Simulation summary

Calculations on MgSn3 (#139) with r2SCAN yield a density of electronic states g(E) within roughly 0.4 eV on either side of the Fermi level of 0.477 states/eV per atom.
With DD-r2SCANH, we obtain for a neutral missing iodine atom (VI) (5-fold site) in monoclinic Cs2CdI4 (#11) (28-atom host supercell) a theoretical width of the largest electronic gap close to EF of 2.898 eV and a highest spin magnetic moment among all atomic sites of 0.236 μB.
Calculations on a neutral Co vacancy in CdCoC2O6 (R-3) (40-atom cell, from the pure elements) with PBEsol yield an E_f of 1.11 eV.
With r2SCAN, we obtain for ScNi2P2 (#164) a cell length a of 3.705 angstrom and a c lattice constant of 6.028 angstrom.
Calculations on La substituting for Y in Y3Ni6Al2 (Im-3m) (1 in 12) with PET-OMAD-S (machine-learned potential) yield an energy of substitution of 0.60 eV.
Calculations on Ag2CuSiS4 (#82) with LDA yield a density of electronic states g(E) within roughly 0.4 eV on either side of the Fermi level of 0.530 states/eV per atom.
Calculations on Sr2Ni6Sn (C2/m) with r2SCAN yield a cell volume per atom of 16.8 Å³/atom.
Calculations on the (100) surface of Sr2Ir2Sn (C2/c) (9.9 Å film) with PBEsol yield a work function of 3.09 eV.
With r2SCAN, we obtain for a mercury-on-gallium substitution (Hg_{Ga}) (next to 8 Ir and 4 V) in VIr4Ga3 (#12) (1 out of 12) a cell length a of 5.713 angstrom, a lattice parameter b of 5.711 angstrom, a c lattice constant of 7.467 angstrom, a mean distance between the dopant and its 12 nearest neighbours of 2.767 angstrom and a ΔV/V (per-atom volumes) of 1.289 %.
With PBEsol, we obtain for a zirconium-on-zinc substitution (ZrZn) (site 2 of 2) in 4H-ZnS (1 out of 16) (remark: doubtful: the moment doesn't fit the electron count, so bands are partly filled on this k-mesh) a total magnetization of the cell of 1.889 μB and a highest spin magnetic moment among all atomic sites of 0.828 μB.
Calculations on the (110) surface of Ti4Al5 (I4/mmm) (18.3 Å film) with EAM (force field) yield a surface energy σ of 1.30 J/m².
Calculations on Ge substituting for B in SrB2PtO6 (R-3) (1 in 8) with r2SCAN yield a cell length a of 4.918 angstrom, a c lattice constant of 16.95 angstrom, a mean distance between the dopant and its 3 nearest neighbours of 1.780 angstrom and a ΔV/V (per-atom volumes) of 2.646 %.